Simulation summary

When AgAu₂Sn [Pmm2] (constrained to the AgCu₂Sn lattice) is calculated with LDA, the density of electronic states g(E) within roughly 0.2 eV on either side of the Fermi level is 0.244 states/eV per atom.
When Co4GeTi [P-6m2] (at 20 GPa) is calculated with PBEsol, the density of electronic states g(E) within roughly 0.2 eV on either side of the Fermi level is 0.938 states/eV per atom.
When SbVSe4 [P-6m2] (on the lattice of SbVS4) is calculated with PBE+D3(BJ), the density of electronic states g(E) within roughly 0.2 eV on either side of the Fermi level is 0.605 states/eV per atom, the spin polarization P close to the Fermi level is -23.60 % and the maximum local spin moment is 0.610 μB.
When a sheet of MoReSe4 (+2.25% uniaxial strain along a shortest lattice vector) is calculated with rev-vdW-DF2, the density of electronic states g(E) within roughly 0.2 eV on either side of the Fermi level is 0.535 states/eV per atom, the strain energy per atom is 4.183 meV per atom and the uniaxial stress (tension positive) is 1.721 N/m.
When CoRuNi₂Ge₄ [Pm] is calculated with PBEsol, the density of electronic states g(E) within roughly 0.2 eV on either side of the Fermi level is 0.406 states/eV per atom.
We ran PBEsol on Mn₂Te₃ [R3̄c] ((0001) biaxial strain, ε_∥ = +1.6%, ε_⊥ = 0) and found that its density of electronic states g(E) within roughly 0.2 eV on either side of the Fermi level is 0.721 states/eV per atom, its maximum local spin moment is 2.963 μB, its strain energy per atom is 2.960 meV per atom and its mean in-plane stress σ_∥ (positive = tensile) is 1.386 GPa.
We ran WC on body-centered cubic Ta and found that its density of electronic states g(E) within roughly 0.2 eV on either side of the Fermi level is 1.362 states/eV per atom and its average v_F is 5.870 10⁵ m/s.
When NbRuB [P6̄2m] (uniaxially strained by +1.5% along [112̄0]) is calculated with PW91, the density of electronic states g(E) within roughly 0.2 eV on either side of the Fermi level is 0.661 states/eV per atom.